| Crystal | Symmetry | System | Method | Result |
|---|---|---|---|---|
| B2 IrGa | - | face: (1 0 0) | PET-OMat, on slabs that it relaxed and DFT didn't | Wulff-averaged surface energy from slabs optimized solely with a machine-learned force field 1.04 J m-2; Wulff area fraction of the predominant crystal form, from slabs optimized solely with a machine-learned interatomic potential 96 %; flatness of the Wulff construction from ML-relaxed slabs without DFT relaxation 1; elongation of the equilibrium crystal habit, based on surface slabs optimised with a machine-learned potential alone 1; sphericity of the equilibrium crystal shape (MLIP-only slab relaxation) 0.91; percentage of {100} faces in the equilibrium morphology by area, from slabs optimized solely with a machine-learning force field 4 % |
| LiRhF4 | P21/c | - | PET-OMat, on slabs that it relaxed and DFT didn't | Wulff-averaged surface energy from slabs optimized solely with a machine-learned force field 0.55 J m-2; Wulff area fraction of the predominant crystal form, from slabs optimized solely with a machine-learned interatomic potential 45 %; flatness of the Wulff construction from ML-relaxed slabs without DFT relaxation 1.08; elongation of the equilibrium crystal habit, based on surface slabs optimised with a machine-learned potential alone 1.2; sphericity of the equilibrium crystal shape (MLIP-only slab relaxation) 0.90 |